Relaxed structures from a DFT study of B on O's site in Ta2O5 (C2/c)

They can include metastable forms and reference structures, such as a clean host or a free molecule. Learned potentials proposed many of the starting structures, and made any amorphous part.

A periodic cell (BO119Ta48, charge -3), relaxed in r2SCAN with forces of up to 0.12 eV/Å left:
168
Lattice="-12.8228 0 -0.0563 -3.7247 7.3006 -10.7666 -3.7247 -7.3006 -10.7666" pbc="T T T"
O -17.803 -0.324 -20.899
O -7.766 0.469 -20.229
O -10.587 -0.362 -19.568
O -13.081 0.268 -18.996
O -15.97 -0.254 -18.741
O -12.098 -2.087 -18.191
O -18.468 0.361 -18.233
Ta -10.28 -1.201 -17.608
O -8.505 -0.536 -17.579
Ta -16.647 1.277 -17.634
O -14.861 1.956 -17.546
Ta -6.699 -1.125 -17.4
Ta -13.07 1.278 -17.432
O -17.665 -2.078 -16.904
O -17.696 2.769 -16.883
O -11.255 0.351 -16.842
B -8.035 2.14 -16.568
O -7.353 -2.67 -16.299
O -13.759 -0.277 -16.333
O -16.63 0.283 -16.076
O -10.246 -2.164 -16.036
O -10.4 2.748 -15.901
O -12.754 -2.784 -15.498
O -6.316 -0.346 -15.506
O -12.842 2.058 -15.471
Ta -17.333 -1.209 -14.97
Ta -17.328 3.62 -14.974
Ta -10.909 -3.66 -14.913
O -15.555 -1.932 -14.858
Ta -10.899 1.187 -14.869
Ta -7.381 1.29 -14.875
O -9.127 -4.362 -14.837
Ta -13.778 -1.219 -14.761
O -15.559 2.931 -14.848
Ta -7.351 -3.647 -14.742
O -9.2 0.463 -14.738
Ta -13.771 3.618 -14.73
O -5.51 -2.772 -14.154
O -11.952 -0.371 -14.161
O -5.519 2.107 -14.184
O -11.932 4.517 -14.162
O -14.416 -4.594 -13.668
O -8.02 -2.173 -13.606
O -14.451 0.266 -13.628
O -8.029 2.715 -13.614
O -14.444 5.146 -13.622
O -17.312 -5.129 -13.392
O -17.335 -0.259 -13.394
O -17.329 4.597 -13.391
O -10.903 -2.698 -13.349
O -10.952 2.142 -13.271
O -6.999 -4.518 -12.795
O -13.415 -2.089 -12.808
O -13.449 2.79 -12.788
O -7.012 5.23 -12.786
O -7.018 0.325 -12.693
Ta -11.564 -6.096 -12.265
O -9.801 -5.345 -12.167
Ta -5.154 -3.62 -12.213
O -16.197 -2.932 -12.183
Ta -11.588 -1.178 -12.232
Ta -5.229 1.217 -12.215
O -16.248 1.925 -12.169
Ta -11.586 3.667 -12.226
Ta -5.158 6.076 -12.226
Ta -8.032 -6.045 -12.055
Ta -14.418 -3.644 -12.077
O -9.804 -0.51 -12.109
Ta -8.036 3.663 -12.062
O -9.814 4.384 -12.142
Ta -14.438 6.121 -12.053
Ta -8.018 -1.195 -12.036
Ta -14.482 1.225 -12.044
O -12.569 -4.53 -11.515
O -6.16 -2.093 -11.456
O -12.57 0.371 -11.491
O -6.19 2.798 -11.469
O -12.613 5.226 -11.493
O -15.09 -5.143 -11.001
O -8.631 -2.715 -10.885
O -15.055 -0.257 -10.93
O -8.69 2.165 -10.918
O -15.128 4.619 -10.946
O -8.707 7.044 -10.945
O -11.559 -7.025 -10.676
O -5.153 -4.62 -10.662
O -11.563 -2.169 -10.674
O -5.174 0.272 -10.635
O -11.58 2.749 -10.626
O -5.171 5.146 -10.635
O -14.061 -2.79 -10.151
O -7.662 -5.235 -10.13
O -7.672 -0.365 -10.064
O -14.095 2.116 -10.117
O -7.691 4.537 -10.095
Ta -5.826 -6.161 -9.588
Ta -12.191 -3.681 -9.566
O -4.032 -1.929 -9.491
Ta -5.821 -1.253 -9.494
O -10.469 0.509 -9.453
Ta -12.245 1.225 -9.548
Ta -5.859 3.639 -9.524
O -10.497 5.376 -9.468
Ta -12.287 6.1 -9.548
Ta -15.132 -6.006 -9.357
O -10.413 -4.372 -9.45
Ta -8.687 1.187 -9.354
O -4.072 2.946 -9.418
Ta -15.124 3.659 -9.372
Ta -8.731 6.079 -9.372
Ta -8.616 -3.681 -9.308
Ta -15.078 -1.283 -9.342
O -13.22 -5.211 -8.822
O -6.774 -2.814 -8.751
O -13.224 -0.317 -8.832
O -6.86 2.093 -8.784
O -13.265 4.532 -8.805
O -2.917 -4.551 -8.271
O -9.315 -2.175 -8.242
O -2.952 0.29 -8.236
O -9.365 2.697 -8.238
O -2.937 5.15 -8.19
O -5.859 -5.189 -8.02
O -12.196 -2.712 -8.002
O -5.824 -0.224 -7.967
O -12.249 2.179 -7.965
O -5.873 4.58 -7.949
O -14.668 -2.004 -7.518
O -8.301 -4.547 -7.399
O -8.332 0.346 -7.405
O -14.758 2.793 -7.438
O -4.699 -2.576 -6.908
Ta -12.922 -1.213 -6.893
Ta -12.923 3.689 -6.865
Ta -6.199 -3.755 -6.767
O -11.097 -0.541 -6.781
Ta -6.503 1.24 -6.826
O -11.142 4.386 -6.77
Ta -9.316 -1.239 -6.655
Ta -2.948 1.235 -6.665
O -4.725 1.954 -6.741
Ta -9.373 3.666 -6.672
Ta -3.138 -3.691 -6.532
O -7.472 -2.1 -6.064
O -13.921 0.365 -6.133
O -7.528 2.788 -6.1
O -10.041 2.156 -5.572
O -10.022 -2.719 -5.54
O -3.616 -0.237 -5.527
O -12.931 -2.171 -5.315
O -6.492 0.279 -5.259
O -12.915 2.723 -5.292
O -2.625 -2.746 -4.704
O -9.008 -0.347 -4.727
O -2.602 2.108 -4.708
Ta -7.166 -1.286 -4.201
Ta -13.591 1.209 -4.198
O -5.385 -1.956 -4.066
O -11.815 0.493 -4.098
Ta -3.619 -1.216 -3.963
Ta -10.037 1.191 -4
O -1.782 -0.335 -3.391
O -8.194 2.086 -3.432
O -4.303 0.284 -2.857
O -7.188 -0.275 -2.615
O -9.696 0.355 -2.059
O -12.496 -0.484 -1.413
O -2.463 0.335 -0.729

A periodic cell (BO119Ta48, charge -3), relaxed in r2SCAN:
168
Lattice="-12.8228 0 -0.0563 -3.7247 7.3006 -10.7666 -3.7247 -7.3006 -10.7666" pbc="T T T"
O -17.808 -0.35 -20.891
O -7.791 0.43 -20.239
O -10.59 -0.355 -19.542
O -13.087 0.265 -18.982
O -15.961 -0.256 -18.737
O -12.098 -2.095 -18.174
O -18.451 0.31 -18.22
Ta -10.264 -1.211 -17.603
Ta -16.643 1.277 -17.616
O -8.498 -0.498 -17.549
O -14.856 1.946 -17.513
Ta -6.707 -1.152 -17.388
Ta -13.049 1.285 -17.429
O -17.68 -2.106 -16.894
O -17.723 2.729 -16.855
O -11.27 0.326 -16.842
O -7.37 -2.682 -16.29
O -13.759 -0.247 -16.283
B -8.628 2.487 -16.21
O -16.625 0.267 -16.061
O -10.255 -2.172 -16.026
O -10.065 2.57 -16.029
O -12.766 -2.792 -15.482
O -6.326 -0.31 -15.528
O -12.701 2.107 -15.489
Ta -17.371 -1.199 -14.979
Ta -17.323 3.618 -14.965
Ta -10.921 -3.667 -14.902
O -15.587 -1.941 -14.855
Ta -7.386 1.386 -14.889
O -9.14 -4.373 -14.826
O -9.183 0.447 -14.805
Ta -10.923 1.088 -14.847
O -15.543 2.921 -14.846
Ta -7.362 -3.662 -14.731
Ta -13.821 -1.241 -14.746
Ta -13.761 3.613 -14.709
O -5.533 -2.777 -14.152
O -11.917 4.509 -14.159
O -11.947 -0.413 -14.136
O -5.495 2.139 -14.123
O -14.43 -4.62 -13.638
O -8.038 -2.178 -13.605
O -14.445 0.245 -13.606
O -8.029 2.717 -13.564
O -14.424 5.128 -13.615
O -17.324 -5.131 -13.39
O -17.354 -0.271 -13.383
O -17.319 4.607 -13.384
O -10.915 -2.728 -13.325
O -10.912 2.154 -13.318
O -7.012 -4.522 -12.787
O -13.43 -2.111 -12.788
O -13.434 2.758 -12.795
O -7.007 5.235 -12.761
O -7.031 0.339 -12.72
Ta -11.572 -6.098 -12.247
O -9.807 -5.352 -12.15
Ta -5.168 -3.62 -12.214
O -16.207 -2.942 -12.187
Ta -11.608 -1.215 -12.2
Ta -5.249 1.219 -12.235
O -16.253 1.91 -12.163
Ta -11.586 3.642 -12.222
Ta -5.158 6.075 -12.208
Ta -14.438 -3.665 -12.05
Ta -8.033 -1.185 -12.05
O -9.826 -0.52 -12.117
O -9.825 4.385 -12.119
Ta -8.036 -6.054 -12.034
Ta -14.501 1.202 -12.016
Ta -8.045 3.679 -12.018
Ta -14.436 6.103 -12.033
O -12.586 -4.547 -11.493
O -6.178 -2.082 -11.469
O -12.573 0.342 -11.476
O -12.61 5.202 -11.484
O -6.194 2.796 -11.444
O -15.116 -5.13 -10.935
O -8.656 -2.704 -10.891
O -15.059 -0.271 -10.903
O -8.705 2.17 -10.892
O -15.133 4.594 -10.943
O -8.712 7.039 -10.924
O -11.563 -7.036 -10.666
O -5.166 -4.621 -10.666
O -11.571 -2.19 -10.638
O -5.177 0.294 -10.624
O -11.577 2.706 -10.634
O -5.168 5.136 -10.621
O -7.677 -5.229 -10.117
O -14.074 -2.807 -10.126
O -7.682 -0.357 -10.079
O -14.093 2.101 -10.112
O -7.687 4.539 -10.066
Ta -5.835 -6.15 -9.563
Ta -12.217 -3.703 -9.541
O -4.045 -1.943 -9.55
Ta -5.814 -1.212 -9.531
Ta -12.255 1.198 -9.538
Ta -5.856 3.627 -9.515
O -10.498 5.367 -9.452
Ta -12.296 6.09 -9.533
O -10.435 -4.39 -9.445
O -10.476 0.488 -9.441
O -4.077 2.926 -9.404
Ta -15.131 3.645 -9.359
Ta -8.739 6.074 -9.35
Ta -15.167 -6.035 -9.306
Ta -8.653 -3.677 -9.321
Ta -15.105 -1.313 -9.31
Ta -8.702 1.178 -9.34
O -13.257 -5.22 -8.795
O -6.788 -2.788 -8.782
O -13.245 -0.339 -8.813
O -6.872 2.094 -8.766
O -13.27 4.518 -8.793
O -9.325 -2.18 -8.228
O -2.976 0.259 -8.213
O -9.378 2.686 -8.219
O -2.95 5.128 -8.19
O -3.021 -4.7 -8.123
O -5.848 -5.13 -8.035
O -12.207 -2.74 -7.976
O -5.841 -0.227 -7.972
O -12.253 2.165 -7.964
O -5.858 4.583 -7.937
O -14.701 -2.06 -7.487
O -8.316 -4.535 -7.411
O -8.346 0.332 -7.392
O -14.764 2.77 -7.432
O -4.635 -2.549 -7.039
Ta -6.228 -3.576 -6.891
Ta -12.979 -1.248 -6.887
Ta -12.929 3.671 -6.859
O -11.13 -0.554 -6.786
Ta -6.516 1.231 -6.824
O -11.15 4.377 -6.753
O -4.74 1.945 -6.73
Ta -9.379 3.661 -6.658
Ta -9.373 -1.232 -6.645
Ta -2.966 1.221 -6.647
Ta -3.252 -3.82 -6.385
O -13.94 0.344 -6.118
O -7.538 2.777 -6.088
O -7.455 -2.142 -6.05
O -10.047 2.148 -5.553
O -10.016 -2.723 -5.527
O -3.635 -0.241 -5.507
O -12.923 -2.176 -5.295
O -6.505 0.262 -5.257
O -12.917 2.699 -5.29
O -2.63 -2.745 -4.681
O -9.015 -0.362 -4.723
O -2.61 2.098 -4.7
Ta -7.167 -1.279 -4.175
Ta -13.594 1.198 -4.188
O -5.389 -1.97 -4.062
O -11.819 0.48 -4.085
Ta -10.044 1.18 -3.984
Ta -3.623 -1.22 -3.938
O -1.788 -0.338 -3.377
O -8.203 2.074 -3.419
O -4.315 0.279 -2.84
O -7.18 -0.28 -2.596
O -9.692 0.337 -2.047
O -12.486 -0.494 -1.405
O -2.468 0.336 -0.716

A periodic cell (BO49Ta20, charge +3), relaxed in r2SCAN with forces of up to 0.32 eV/Å left:
70
Lattice="6.4114 -7.3006 0.0282 -7.7548 -2.4335 5.341 -5.068 -7.3006 -5.3974" pbc="T T T"
Ta -0.749 -13.432 -4.133
O -5.398 -6.846 -4.092
Ta -3.521 -10.968 -3.998
Ta -3.646 -6.091 -3.99
O -1.809 -14.966 -3.406
O -1.76 -10.086 -3.409
O -4.309 -9.464 -2.977
O 2.061 -11.975 -2.74
O -0.773 -12.454 -2.573
O -7.124 -9.943 -2.621
O -0.757 -7.563 -2.571
O -3.267 -6.978 -2.067
O -3.276 -11.823 -2.048
O 3.112 -9.375 -2.041
Ta -7.81 -8.469 -1.474
Ta -1.441 -6.081 -1.486
O -6.101 -12.634 -1.402
Ta -1.409 -10.955 -1.446
Ta -4.282 -8.524 -1.403
O -6.045 -7.754 -1.392
Ta -4.324 -13.312 -1.28
Ta 2.227 -10.858 -1.309
O 0.335 -5.393 -1.326
O 0.388 -10.357 -1.242
Ta 2.068 -6.188 -1.178
O -2.495 -14.255 -0.741
O -8.866 -11.82 -0.715
O -2.456 -9.389 -0.738
O 3.973 -6.951 -0.71
O -2.521 -4.539 -0.659
O -4.98 -10.009 -0.26
O -4.992 -14.832 -0.17
O 1.496 -7.734 -0.166
O 1.454 -2.753 -0.227
O -7.844 -14.34 0.093
O -1.466 -11.894 0.133
O -7.841 -9.472 0.08
O -1.443 -7.037 0.101
O -1.547 -2.149 0.083
O -3.986 -12.492 0.635
O -10.371 -10.075 0.592
O -3.984 -7.66 0.559
O 2.47 -5.262 0.661
O -4.148 -3.082 0.803
Ta -8.462 -10.965 1.195
Ta -2.084 -8.531 1.174
O -6.872 -6.894 1.196
Ta -8.623 -6.068 1.181
Ta -1.905 -3.634 1.233
O -6.721 -11.687 1.33
Ta -4.981 -10.879 1.34
O -0.238 -4.437 1.334
O -0.354 -9.265 1.377
B -4.484 -4.384 1.394
Ta -5.107 -6.498 1.528
Ta 1.38 -8.477 1.56
O -3.137 -10.074 1.968
O -9.589 -7.625 1.963
O -3.228 -5.008 1.981
O -5.493 -4.518 2.425
O -5.633 -9.402 2.468
O 0.695 -7.005 2.512
O -2.209 -7.489 2.709
O -8.533 -5.134 2.776
O -4.619 -2.099 3.333
O -4.687 -6.941 3.384
Ta -2.742 -10.882 3.861
Ta -2.792 -6.072 3.947
O -0.981 -10.222 4.011
Ta -5.624 -3.614 4.18

A periodic cell (BO49Ta20, charge +2, atomic moments summing to 0.7 μB), relaxed in r2SCAN with forces of up to 0.21 eV/Å left:
70
Lattice="6.4114 -7.3006 0.0282 -7.7548 -2.4335 5.341 -5.068 -7.3006 -5.3974" pbc="T T T"
Ta -0.774 -13.407 -4.147
O -5.41 -6.839 -4.105
Ta -3.691 -11.007 -4.01
Ta -3.658 -6.143 -3.96
O -1.781 -14.959 -3.387
O -1.753 -10.058 -3.427
O -4.282 -9.497 -2.876
O 2.068 -12 -2.726
O -0.767 -12.447 -2.571
O -7.167 -10.004 -2.577
O -0.757 -7.57 -2.553
O -3.241 -11.807 -2.036
O 3.126 -9.387 -2.029
O -3.258 -6.998 -2.045
Ta -1.434 -10.807 -1.669
Ta -7.821 -8.466 -1.503
O 0.332 -10.186 -1.444
O -6.05 -7.76 -1.411
Ta -1.444 -6.119 -1.415
Ta -4.251 -13.347 -1.266
O -6.035 -12.642 -1.348
Ta 2.159 -10.884 -1.273
Ta -4.301 -8.521 -1.313
O 0.312 -5.375 -1.314
Ta 2.073 -6.131 -1.212
O -2.388 -14.196 -0.695
O -8.839 -11.8 -0.726
O -2.434 -9.438 -0.677
O 3.948 -6.969 -0.676
O -2.62 -4.625 -0.653
O -4.965 -9.992 -0.191
O 1.448 -2.71 -0.152
O -4.912 -14.803 -0.094
O 1.429 -7.617 -0.129
O -7.843 -14.328 0.115
O -0.911 -11.924 0.099
O -7.82 -9.403 0.107
B -6.02 -4.808 0.13
O -1.481 -2.232 0.08
O -1.418 -7.064 0.154
O -3.781 -12.429 0.632
O -10.345 -10.069 0.636
O -3.946 -7.62 0.601
O 2.448 -5.236 0.698
O -3.99 -2.819 0.677
Ta -8.461 -10.893 1.159
O -6.712 -11.668 1.276
Ta -2.088 -8.549 1.262
Ta -8.532 -6.195 1.26
O -0.374 -4.413 1.304
Ta -2.151 -3.674 1.258
Ta -4.947 -10.936 1.387
O -0.332 -9.272 1.379
O -6.739 -6.886 1.363
Ta 1.432 -8.548 1.48
Ta -4.923 -6.246 1.582
O -3.121 -10.069 1.996
O -9.539 -7.632 2.007
O -3.157 -5.232 1.997
O -5.625 -9.456 2.503
O -5.624 -4.591 2.524
O 0.783 -7.033 2.573
O -8.489 -5.098 2.74
O -2.151 -7.552 2.817
O -4.688 -6.944 3.431
O -4.602 -2.074 3.364
Ta -2.744 -10.921 3.924
Ta -2.725 -6.044 3.964
O -0.994 -10.209 4.051
Ta -5.627 -3.636 4.093

A periodic cell (BO119Ta48, charge -1, atomic moments summing to 1.4 μB), relaxed in r2SCAN with forces of up to 0.15 eV/Å left:
168
Lattice="-12.8228 0 -0.0563 -3.7247 7.3006 -10.7666 -3.7247 -7.3006 -10.7666" pbc="T T T"
O -17.824 -0.344 -20.886
O -7.796 0.453 -20.212
O -10.584 -0.351 -19.54
O -13.083 0.272 -18.986
O -15.978 -0.258 -18.733
O -12.085 -2.09 -18.17
O -18.47 0.314 -18.205
Ta -10.243 -1.202 -17.595
Ta -16.664 1.256 -17.609
O -8.472 -0.48 -17.515
O -14.867 1.937 -17.517
Ta -6.697 -1.202 -17.404
Ta -13.061 1.289 -17.44
O -17.676 -2.1 -16.891
O -11.242 0.347 -16.843
O -17.756 2.72 -16.844
O -7.368 -2.702 -16.296
O -13.738 -0.242 -16.289
B -8.57 2.518 -16.234
O -16.632 0.264 -16.055
O -10.25 -2.17 -16.024
O -9.953 2.569 -16.036
O -12.762 -2.791 -15.486
O -6.338 -0.312 -15.524
O -12.664 2.117 -15.501
Ta -17.35 -1.223 -14.959
Ta -17.308 3.613 -14.967
Ta -10.919 -3.675 -14.905
O -15.575 -1.948 -14.859
Ta -10.927 1.08 -14.857
O -15.536 2.912 -14.853
O -9.141 -4.383 -14.825
Ta -13.805 -1.248 -14.756
O -9.169 0.429 -14.777
Ta -7.371 1.27 -14.771
Ta -7.365 -3.676 -14.728
Ta -13.751 3.617 -14.733
O -5.532 -2.779 -14.154
O -5.523 2.11 -14.154
O -11.916 4.512 -14.165
O -11.941 -0.404 -14.142
O -14.431 -4.629 -13.633
O -8.039 -2.183 -13.609
O -14.442 0.248 -13.625
O -8.027 2.706 -13.572
O -14.425 5.12 -13.629
O -17.329 -5.138 -13.389
O -17.349 -0.265 -13.388
O -10.902 2.163 -13.355
O -17.334 4.591 -13.39
O -10.916 -2.727 -13.327
O -7.013 -4.529 -12.789
O -13.43 -2.11 -12.797
O -7.035 0.345 -12.762
O -13.421 2.756 -12.804
O -7.013 5.222 -12.772
Ta -11.578 -6.09 -12.237
Ta -5.17 -3.626 -12.211
O -16.21 -2.944 -12.194
Ta -11.595 -1.23 -12.194
Ta -5.205 1.242 -12.225
O -16.232 1.921 -12.168
Ta -11.583 3.649 -12.226
Ta -5.16 6.079 -12.21
O -9.809 -5.361 -12.142
Ta -14.441 -3.654 -12.06
O -9.823 -0.518 -12.116
O -9.817 4.382 -12.125
Ta -14.435 6.095 -12.054
Ta -8.038 -6.061 -12.038
Ta -8.034 -1.196 -12.05
Ta -14.464 1.203 -12.042
Ta -8.041 3.682 -12.017
O -12.594 -4.548 -11.489
O -6.185 -2.085 -11.474
O -12.581 0.334 -11.482
O -6.189 2.792 -11.452
O -12.602 5.199 -11.483
O -15.117 4.589 -10.954
O -15.122 -5.129 -10.924
O -8.667 -2.707 -10.898
O -15.066 -0.272 -10.921
O -8.701 2.167 -10.905
O -8.703 7.033 -10.922
O -11.579 -7.042 -10.662
O -5.167 -4.617 -10.657
O -11.574 2.69 -10.653
O -11.573 -2.19 -10.63
O -5.181 0.289 -10.646
O -5.17 5.134 -10.629
O -7.678 -5.229 -10.114
O -14.079 -2.805 -10.126
O -7.676 -0.354 -10.093
O -14.088 2.09 -10.118
O -7.686 4.532 -10.077
Ta -5.841 -6.137 -9.558
O -4.044 -1.937 -9.584
Ta -12.241 -3.705 -9.536
Ta -5.817 -1.215 -9.534
Ta -12.25 1.187 -9.538
Ta -5.845 3.63 -9.512
Ta -12.273 6.079 -9.53
O -10.454 -4.394 -9.442
O -10.473 0.483 -9.44
O -4.07 2.921 -9.417
Ta -15.116 3.628 -9.382
O -10.488 5.365 -9.441
Ta -15.143 -6.08 -9.338
Ta -8.676 -3.687 -9.332
Ta -15.115 -1.293 -9.341
Ta -8.697 1.184 -9.349
Ta -8.719 6.075 -9.345
O -13.279 -5.222 -8.789
O -6.804 -2.788 -8.786
O -13.253 -0.352 -8.807
O -6.87 2.101 -8.771
O -13.273 4.519 -8.8
O -9.334 -2.181 -8.235
O -2.974 0.257 -8.221
O -9.373 2.689 -8.229
O -2.959 5.125 -8.213
O -3.011 -4.689 -8.11
O -5.843 -5.125 -8.014
O -12.236 -2.744 -7.97
O -5.843 -0.214 -7.988
O -12.251 2.163 -7.971
O -5.842 4.598 -7.94
O -14.756 -2.086 -7.477
O -8.31 -4.528 -7.413
O -8.349 0.328 -7.398
O -14.763 2.771 -7.44
O -4.658 -2.512 -7.131
Ta -6.245 -3.547 -6.92
Ta -12.978 -1.245 -6.891
Ta -12.923 3.665 -6.862
O -11.149 -0.564 -6.777
Ta -6.512 1.236 -6.826
O -11.149 4.374 -6.759
Ta -9.372 -1.226 -6.661
Ta -2.96 1.224 -6.656
O -4.735 1.942 -6.732
Ta -9.375 3.662 -6.668
Ta -3.201 -3.701 -6.509
O -7.454 -2.158 -6.067
O -13.943 0.338 -6.126
O -7.535 2.778 -6.088
O -10.042 2.15 -5.556
O -10.018 -2.728 -5.543
O -3.628 -0.256 -5.515
O -12.955 -2.188 -5.301
O -6.501 0.253 -5.267
O -12.922 2.696 -5.293
O -2.664 -2.792 -4.702
O -9.01 -0.369 -4.731
O -2.612 2.088 -4.702
Ta -7.171 -1.265 -4.166
Ta -13.594 1.192 -4.188
O -5.391 -1.978 -4.084
O -11.819 0.476 -4.09
Ta -10.045 1.178 -3.991
Ta -3.629 -1.22 -3.944
O -1.789 -0.353 -3.385
O -8.202 2.071 -3.415
O -4.322 0.268 -2.843
O -7.176 -0.282 -2.593
O -9.692 0.329 -2.047
O -12.486 -0.503 -1.407
O -2.464 0.334 -0.713

A periodic cell (BO119Ta48, charge +1), relaxed in r2SCAN:
168
Lattice="-12.8228 0 -0.0563 -3.7247 7.3006 -10.7666 -3.7247 -7.3006 -10.7666" pbc="T T T"
O -17.824 -0.342 -20.891
O -7.787 0.467 -20.194
O -10.577 -0.343 -19.535
O -13.079 0.275 -18.992
O -15.982 -0.251 -18.729
O -12.07 -2.082 -18.168
O -18.479 0.318 -18.203
Ta -10.228 -1.199 -17.591
Ta -16.659 1.25 -17.609
O -8.459 -0.464 -17.499
O -14.867 1.933 -17.505
Ta -6.692 -1.217 -17.432
Ta -13.061 1.272 -17.446
O -17.674 -2.08 -16.88
O -17.799 2.727 -16.865
O -11.217 0.374 -16.84
O -7.356 -2.687 -16.285
O -13.715 -0.239 -16.284
B -8.487 2.557 -16.219
O -10.242 -2.158 -16.018
O -16.653 0.274 -16.045
O -9.832 2.576 -16.018
O -12.75 -2.783 -15.481
O -6.365 -0.284 -15.504
O -12.625 2.127 -15.495
Ta -17.32 -1.236 -14.951
Ta -17.34 3.597 -14.977
Ta -10.907 -3.67 -14.902
O -15.557 -1.946 -14.853
Ta -10.969 1.11 -14.859
O -15.55 2.926 -14.864
O -9.129 -4.372 -14.817
Ta -13.784 -1.254 -14.753
O -9.141 0.414 -14.767
Ta -7.352 -3.674 -14.724
Ta -13.766 3.642 -14.734
Ta -7.387 1.073 -14.562
O -5.569 2.069 -14.165
O -11.913 4.521 -14.167
O -5.519 -2.767 -14.149
O -11.909 -0.384 -14.137
O -14.421 -4.623 -13.626
O -8.016 -2.176 -13.587
O -14.411 0.266 -13.643
O -8.04 2.691 -13.59
O -14.428 5.13 -13.644
O -17.324 -5.14 -13.382
O -17.361 -0.254 -13.386
O -10.889 2.17 -13.366
O -17.357 4.577 -13.409
O -10.91 -2.718 -13.323
O -7.004 -4.528 -12.781
O -13.418 -2.095 -12.797
O -13.396 2.775 -12.819
O -7.014 5.215 -12.788
O -7.059 0.351 -12.726
Ta -11.572 -6.081 -12.231
Ta -5.157 -3.634 -12.203
O -16.201 -2.942 -12.198
Ta -11.578 -1.236 -12.179
Ta -5.138 1.265 -12.196
O -16.193 1.952 -12.176
Ta -11.572 3.682 -12.225
Ta -5.161 6.082 -12.216
O -9.8 -5.359 -12.128
Ta -14.43 -3.646 -12.06
O -9.805 -0.524 -12.097
Ta -14.416 1.225 -12.066
O -9.798 4.386 -12.132
Ta -14.433 6.101 -12.062
Ta -8.03 -6.059 -12.033
Ta -8.048 -1.278 -11.974
Ta -8.026 3.676 -12.028
O -12.589 -4.539 -11.476
O -6.174 -2.089 -11.455
O -12.566 0.341 -11.487
O -6.176 2.79 -11.465
O -12.591 5.211 -11.481
O -15.06 -0.253 -10.968
O -15.099 4.591 -10.962
O -15.117 -5.117 -10.909
O -8.684 -2.748 -10.882
O -8.682 2.164 -10.915
O -8.692 7.033 -10.919
O -11.58 -7.035 -10.654
O -11.561 2.698 -10.667
O -5.158 -4.612 -10.642
O -11.558 -2.188 -10.613
O -5.164 0.291 -10.644
O -5.162 5.131 -10.641
O -7.669 -5.232 -10.099
O -14.07 -2.784 -10.124
O -7.66 -0.363 -10.078
O -14.071 2.092 -10.128
O -7.675 4.529 -10.091
O -4.014 -1.914 -9.607
Ta -5.834 -6.127 -9.544
Ta -12.248 -3.696 -9.527
Ta -5.796 -1.22 -9.515
Ta -12.225 1.203 -9.54
Ta -5.83 3.637 -9.51
Ta -12.249 6.077 -9.527
Ta -15.119 -6.112 -9.358
O -10.462 -4.4 -9.413
Ta -15.093 -1.237 -9.391
O -10.455 0.492 -9.435
O -4.057 2.922 -9.429
Ta -15.101 3.621 -9.393
O -10.474 5.366 -9.434
Ta -8.685 -3.72 -9.284
Ta -8.677 1.193 -9.348
Ta -8.698 6.067 -9.348
O -13.293 -5.212 -8.779
O -6.798 -2.791 -8.776
O -13.234 -0.344 -8.804
O -6.857 2.11 -8.771
O -13.271 4.531 -8.799
O -9.324 -2.179 -8.232
O -2.954 0.278 -8.235
O -9.36 2.696 -8.232
O -2.97 5.128 -8.231
O -3.02 -4.674 -8.099
O -5.82 -5.118 -7.981
O -12.255 -2.731 -7.959
O -5.83 -0.196 -7.99
O -12.239 2.177 -7.973
O -5.824 4.609 -7.941
O -14.778 -2.062 -7.482
O -8.298 -4.529 -7.4
O -8.333 0.334 -7.398
O -14.754 2.784 -7.444
O -4.656 -2.469 -7.196
Ta -6.226 -3.521 -6.922
Ta -12.924 -1.206 -6.879
Ta -12.915 3.673 -6.861
O -11.123 -0.549 -6.755
Ta -6.497 1.251 -6.821
O -11.14 4.382 -6.756
Ta -9.334 -1.219 -6.658
Ta -2.947 1.234 -6.658
O -4.72 1.951 -6.727
Ta -9.364 3.668 -6.67
Ta -3.095 -3.546 -6.643
O -7.443 -2.158 -6.069
O -13.927 0.348 -6.131
O -7.523 2.788 -6.084
O -10.006 -2.727 -5.553
O -10.029 2.16 -5.553
O -3.608 -0.262 -5.526
O -12.992 -2.197 -5.315
O -6.495 0.26 -5.266
O -12.919 2.706 -5.292
O -2.71 -2.835 -4.736
O -8.999 -0.366 -4.73
O -2.606 2.093 -4.703
Ta -7.163 -1.246 -4.154
Ta -13.585 1.2 -4.186
O -5.387 -1.974 -4.094
O -11.81 0.486 -4.091
Ta -10.032 1.187 -3.99
Ta -3.631 -1.206 -3.945
O -1.786 -0.358 -3.396
O -8.191 2.078 -3.407
O -4.318 0.27 -2.845
O -7.165 -0.278 -2.579
O -9.685 0.331 -2.043
O -12.484 -0.507 -1.414
O -2.454 0.333 -0.705
